DFT results

- PbS3 in No. 11, under 1.5 GPa pressure: GW (G0W0@HSE06) (remark: doubtful) theoretical band gap 0.67 eV